{"compound": "cesium tetrafluorobromate", "space_group": "Immm, #71", "method": "r2SCAN", "shear modulus [GPa]": 4.9, "Young's modulus [GPa]": 13.5, "Poisson ratio": 0.38, "density [g/cm³]": 4.07, "hydrostatic bulk modulus [GPa]": 17.8, "universal anisotropy index": 5.5}